With r²SCAN+rVV10, we obtain for a substrate-free ZrO2 film with a thickness of 8 cation layers, cut parallel to the (011) plane of the polar Pca21 crystal (polar c axis, coverage of 1 NH3 per 38 Å² on each face) (remark: not checked against measurements; it may have no barrier to the lower form; only metastable) an expansion (+) or contraction (−) of the 7–8 cation layer spacing relative to bulk (numbering starts at the face the polarization points toward) of -11.2 %.